Simulation summary

## S at the Σ9 (111)/(-1-15)[1-10] asymmetric tilt grain boundary in fcc Cu, substituting on the most compressed Cu site, one solute atom per 1.00 nm²
DFT (r2SCAN) results
remark: this method missed its lab check
segregation energy from a substitutional site in bulk Cu (negative if bound): -0.37 eV